{"formula": "In3AlAs4", "sg": "P3m1", "case": "+1.5% biaxial strain in the (0001) plane", "xc": "GGA-PBEsol", "minimum optical phonon frequency ω_min at the Γ point (imaginary modes negative) [cm⁻¹]": 35.84}